DFT results

| Formula | Space group | System | Method | Remark | Result |
|---|---|---|---|---|---|
| MgHg$_{3}$Se$_{2}$Te$_{2}$ | Cmm2 | - | LDA | doubtful: it includes the strain energy of another functional's geometry | formation energy -0.37 eV/atom |
| ordered Sn$_{0.5}$Ge$_{0.5}$O$_{2}$ | I4$_{1}$md | - | DD-RSH-CAM | - | calculated bandgap energy 4.55 eV |
| CuZrSe$_{2}$ | P$\bar{3}$m1 | in the LiZrSe$_{2}$ lattice | HISS | - | calculated bandgap energy 0.00 eV |
| ThOsH$_{6}$ | R$\bar{3}$m | under 2 GPa | r2SCAN | without LO-TO splitting | highest phonon wavenumber at q = 0 (without LO–TO splitting) 2132 cm^-1 |